Calculated properties

m-hafnium oxide, W at the Hf position, spin state with total moment 2 μB for defect charge -2 and 1 μB for defect charge -3, metastable form of the defect at charge -2
functional: HSE06
remark: one charge is never the lowest (negative U); the same atoms are lower as another defect; such values missed their lab check
relaxation energy (charge -2, from the geometry of charge -3): 1.29 eV